Calculated properties

r2SCAN+rVV10 predicts that HfAgCsSe₃ in P2₁/m, no. 11 has an electron density of states mass of 1.3 m_e, an effective density of conduction states at 300 K of 3.7e+19 per cm³, a distance to the next conduction band of 0.22 eV, a hole mass of 0.73 m_e, a hole density of states mass of 1.4 m_e and an effective density of valence states at 300 K of 4e+19 per cm³. r2SCAN gives Zn₃ScLa in Cmcm, no. 63 a volume of 21.1 Å³/atom. r2SCAN gives Ta6Nb3Pt in P21/m a mean Bader basin volume (Ta) of 17.4 Å³, a mean Bader basin volume (Nb) of 16.7 Å³ and a mean Bader basin volume (Pt) of 22.2 Å³. r2SCAN+rVV10 gives C₄H₅N₂SCl in Cmcm, no. 63 a field gradient Vzz (N) of 3.37 ×10²¹ V/m², a field gradient's asymmetry (N) of 0.52, a quadrupole coupling size (N) of 1.67 MHz, a highest NQR line (N) of 1.46 MHz, a field gradient Vzz (S) of 19.4 ×10²¹ V/m² and a field gradient's asymmetry (S) of 0.99. r2SCAN+rVV10 shifted to the HSE06 gap gives Sr₂GeP₂ in P2₁/c, no. 14 a refractive index at long wavelengths of 3.15, an electronic permittivity of 9.90, a refractive index at 589 nm of 3.42, a birefringence at long wavelengths of 0.277, a birefringence at 589 nm of 1.730 and an onset of direct absorption at 1 per μm of 1.40 eV. r2SCAN predicts that InPtPdLa in P-6m2, no. 187 has a width of hyperbolic range of 0.00 eV and a mean interband ε2 from 800 to 2500 nm of 34. r2SCAN predicts that AlAu₃Mg₂Gd₃ in Amm2, no. 38 has a plasma frequency of 2.40 eV, a rms Fermi velocity of 2.80 ×10⁵ m/s, a resistivity times mean free path of 27.7 ×10⁻¹⁶ Ω m², a lowest plasma frequency of 1.98 eV, a highest plasma frequency of 3.02 eV and a resistivity times mean free path along best axis of 19.1 ×10⁻¹⁶ Ω m². r2SCAN+rVV10 gives Sr₃Cs₄Br₁₀ in I4/mmm, no. 139 a calculated least direct gap of 5.00 eV. r2SCAN+rVV10 gives UInCuSe₃ in Cmcm, no. 63 a distance to the next valence band of its spin of 0.19 eV. r2SCAN predicts that the Mössbauer hyperfine parameters of 193Ir in IrNi₁₄Ge in Amm2, no. 38 has an isomer shift against Ir metal (Ir) of 0.57 mm/s. r2SCAN+U gives trivanadium heptaoxide (V₃O₇) in I4/mmm, no. 139 a spin polarisation of current of 100 %. r2SCAN gives Cr₄GeS₈ in F-43m, no. 216 a net moment of 0.00 μB/atom.